Calculated properties

CdI2-type VCl2 [P-3m1] was studied in HSE06, where its formation energy equals -1.89 eV/atom. In the lab, VCl2 (P-3m1) shows a formation enthalpy of -452 kJ/mol (298 K).
Ca4OF6 [P63mc, No. 186] was studied in r2SCAN+rVV10, where its formation energy equals -4.00 eV/atom.
Within r²SCAN, Ce3Si [Pm-3m, No. 221] is found to have a formation energy of -0.41 eV/atom.
ZnCoS2 [I-42d, No. 122] was studied in r²SCAN, where its formation energy equals -0.73 eV/atom.
KNa2In2Bi3 [Cmcm, No. 63] was studied in r2SCAN+rVV10, where its formation energy equals -0.33 eV/atom.
Within GGA-PBE, manganese uranate [Imma, No. 74] is found to have a formation energy of -2.54 eV/atom.
Within r2SCAN+rVV10, Cs2SbCl6 [Fm-3m, No. 225] (spin polarization neglected) is found to have a formation energy of -1.70 eV/atom.
Within r2SCAN+rVV10, RbSc2NTe2 [P4/mmm, No. 123] is found to have a formation energy of -1.55 eV/atom.
NbVB4 [Immm, No. 71] (spin polarization neglected) was studied in r²SCAN, where its formation energy equals -0.73 eV/atom.
LaNi4Cu [P-6m2, No. 187] was studied in r²SCAN, where its formation energy equals -0.22 eV/atom. As measured, LaNi4Cu (P6/mmm) has a formation enthalpy of -34.2 kcal/mol (298 K, aluminum solution calorimetry).
TaOs [Pm-3m, No. 221] was studied in r²SCAN, where its formation energy equals -0.26 eV/atom.
Within r²SCAN, Rb3Na2Lu5O10 [P-1, No. 2] is found to have a formation energy of -2.94 eV/atom.
Within r²SCAN, chalcopyrite copper gallium telluride [I-42d, No. 122] is found to have a formation energy of -0.34 eV/atom. In the lab, CuGaTe2 (I-42d) shows a formation enthalpy of -168.2 kJ/mol.
CaPdCl6 [R3, No. 146] was studied in r2SCAN+rVV10, where its formation energy equals -1.42 eV/atom.
Within r²SCAN, LaAuZn [Pnma, No. 62] is found to have a formation energy of -0.72 eV/atom.
Within HSEsol, KAg3S2 [P-3m1, No. 164] is found to have a formation energy of -0.44 eV/atom.